DFT results

ωB97X-D3(BJ) run on gaseous Cr(C2H4)(CO)5⁺, doublet, cation of: pentacarbonyl(ethylene)chromium finished: zero-point energy = 2.621 eV
ωB97X-D3(BJ) run on gaseous NiCl2(tmeda), name: dichloro(tetramethylethylenediamine)nickel finished: zero-point energy = 6.313 eV